{"compound": "SnNbS2Se2", "space_group": "P3m1", "system": "at 4 GPa", "method": "r2SCAN+rVV10", "calculated band gap E_g [eV]": 0.00}
{"compound": "Sc2V2GeSi", "space_group": "P4mm", "system": "+2% uniaxial strain along [100]", "method": "DFT-PBE", "V/N [Å^3/atom]": 16.9}